## wurtzite AlN (space group P63mc, hexagonal), aluminum-site nickel, charge -2, spin 1/2, about Cs symmetry, nucleus: Al with 4 N at 1.82 to 1.93 Å, 3.05 Å from the atom with the most spin
DFT-HSE06 results
quadrupole coupling eQVzz/h of ²⁷Al: -7.60 MHz
field-gradient asymmetry η: 0.65
net spin on the atom (in its Voronoi cell): 0.001 electrons

## alpha-Al2O3 (space group R-3c, rhombohedral), aluminum-site osmium, charge +1, spin 1, about C1 symmetry, nucleus: Al with 6 O at 1.85 to 1.97 Å, 3.3 Å from the atom with the most spin
PBEsol on HSE06 geometries results
remark: not fully relaxed
quadrupole coupling eQVzz/h of ²⁷Al: -1.33 MHz
net spin on the atom (in its Voronoi cell): 0.007 electrons